With GGA-PBEsol, we obtain for diffusion of the pair of substitutional Fe and a vacancy on Ti sites along the Σ13 (510)[001] symmetric tilt grain boundary in rock-salt TiN (remark: not checked against measurements) a point-defect segregation energy from bulk TiN (negative if exothermic) of -1.02 eV.